At the r²SCAN level, the (100) surface of Ba2Bi2S5 (C2/m) (11.8 Å film) shows an ionization potential of 3.92 eV.
At the r²SCAN level, the Ga2 N1 Ta3 (001) surface (No. 213) (3.5 Å thick film) shows a work function of 3.97 eV.
At the PBEsol level, a neutral Ta-on-Al antisite (site 2 of 2) in Al2TaNbO8 (C2) (24-atom cell, from the pure elements) (remark: doubtful) shows a defect formation energy of 2.98 eV.
According to PBEsol, the Al6 Os1 Re1 U4 (10-10) surface (No. 164) (13.6 Å thick film) has an average nearest-neighbor distance of 2.576 Å, a film thickness (nucleus to nucleus) of 11.94 Å and a minimum interatomic distance of 2.505 Å.